[GGA-PBEsol] SrCa2NSb (space group P4/mmm): volume per atom = 24.0 Å³ per atom
[GW (G0W0 from PBE)] wurtzite zinc sulfide: computed E_gap = 3.46 eV [experimental value: band gap = 3.91 eV (2H, 2 K, gap at Gamma)]